Calculated properties

Bi₂GeO₅ [Cmc2₁]; r²SCAN+rVV10; splitting between the lowest and next conduction bands at the conduction band minimum: 1.33 eV; smallest energy separation to the next band among states near the valence band maximum: 0.23 eV; smallest principal effective mass of holes: 0.82 m0; effective hole mass mh* along the direction of largest mass: 7.56 m0; energy separation between the VBM and the opposite-spin valence band edge: 0.00 eV; separation ΔE between the top valence band and the next lower band at the hole band edge: 0.50 eV
MgNi2Sb [Fm-3m]; DFT (LDA); magnetic moment: 0.00 μB/atom
scheelite HfGeO₄; DD-RSH-CAM with spin-orbit coupling; theoretical electronic band gap: 7.44 eV
Cr₇AlCa₈F₄₀ [P-1]; r²SCAN+U; shear elastic modulus: 36 GPa; modulus of elasticity: 93 GPa
PtSrSi₃ [I4mm], (1 0 1)-oriented surface; DFT (r2SCAN); γ_surf: 1.07 J m-2
Nb₅N₆ [P6₃/mcm]; DFT (PBEsol); theoretical electronic band gap: 0.00 eV
Ge4SeS3 [P-1]; hybrid DFT (HSE06); theoretical electronic band gap: 1.65 eV
ScRbO₂ [R-3m]; hybrid DFT (HSE06); theoretical direct gap Eg^dir: 5.32 eV
Ti₃N [R-3c], (10-10)-oriented surface; DFT (r2SCAN); γ_surf: 2.48 J m-2
Mg₂BaSb₂ [P-3m1]; HSE06 with spin-orbit coupling where it matters, averaged at 300 K, over all directions; ⟨mh*⟩ (HSE06): 0.39 m0
Sc3AlC3 [Pmma]; r²SCAN+rVV10; B0: 105 GPa
IrIn₂₄Si₂₃O₇₂ [C2]; DFT (r2SCAN) (remark: the magnetic order is undecided); largest site-resolved magnetic moment: 0.45 μB; μ0M: 0.01 T